Within r²SCAN, the (112) surface of ScCuGa5 [P4/mmm] is found to have a surface energy of 0.75 J/m².
Within r²SCAN, the (001) surface of tetragonal BaO2 [I4/mmm] is found to have a surface energy of 0.34 J/m².
The (010) surface of BiMg7Ta16O48 [Fmmm] was studied in r²SCAN, where its surface energy equals 1.16 J/m².
Within r²SCAN, the (211) facet of tetragonal Sm5Ir3 [P4/ncc, tetragonal] (remark: perhaps lowered by a distortion) is found to have a surface energy of 1.08 J/m².
Within DFT-LDA, the (021) facet of orthorhombic Ba3O [Cmme, orthorhombic] is found to have a surface energy of 0.29 J/m².
Within r²SCAN, the (101) facet of orthorhombic TbMgNi [Cmcm, orthorhombic] (no spin) is found to have a surface energy of 1.09 J/m².
Within r²SCAN, the (211) facet of cubic Pt [Fm-3m, cubic] is found to have a surface energy of 1.87 J/m². In the lab, Pt (Fm-3m) shows a mean surface energy of 2.28 J/m² (solid at melting point).
Within r2SCAN+rVV10, the (111) surface of LaGaBiSb [C2221] is found to have a surface energy of 0.78 J/m².
Within r²SCAN, the (100) facet of orthorhombic Rh6CuGa5 [Cmmm, orthorhombic] is found to have a surface energy of 1.74 J/m².
The (11-22) surface of SrLaNi8B2 [P6/mmm] (no spin) was studied in r²SCAN, where its surface energy equals 1.67 J/m².
Within r²SCAN, the (10-10) surface of Ti4CuO2 [P-3m1] is found to have a surface energy of 1.97 J/m².
The (110) surface of Cu6ZrO8 [Fm-3m] was studied in r²SCAN, where its surface energy equals 0.95 J/m².
Within r2SCAN+rVV10, the (10-13) facet of trigonal AgScSe2 [P-3m1, trigonal] (remark: perhaps lowered by a distortion) is found to have a surface energy of 0.67 J/m².
The (10-17) surface of α-Fe2O3 [R-3c] was studied in r2SCAN+U+rVV10, where its surface energy equals 1.76 J/m². As measured, Fe2O3 (haematite, R-3c) has a mean surface energy of 1.357 J/m² (surface free energy in vacuo).
Within r²SCAN, the (211) surface of Sm3GaC [Pm-3m] is found to have a surface energy of 1.22 J/m².
Within r²SCAN, the (10-1) surface of Hf7SiO16 [Pc] is found to have a surface energy of 1.34 J/m².